Within r2SCAN meta-GGA, LaIrPdSb₂ [P4/nmm] is found to have a formation enthalpy of -0.94 eV atom⁻¹.
InCoSb [F-43m] was studied in r2SCAN meta-GGA, where its formation enthalpy equals 0.01 eV atom⁻¹.
Ti5Fe4Ir [P4/mmm] was studied in SevenNet-0 (machine-learned potential), where its formation enthalpy equals -0.55 eV atom⁻¹.
HgMoIr₂ [P4/mmm] was studied in HSE06 hybrid DFT, where its formation enthalpy equals -0.05 eV atom⁻¹.